Within PBEsol on HSE06 geometries, chromium at the aluminum position in w-AlN (net charge +1, S = 1 spin state, roughly trigonal (C_3v)) is found to have a net spin on all the Al atoms of 0.09 electrons, a net spin on all the Cr atoms of 1.85 electrons and a net spin on all the N atoms of 0.06 electrons.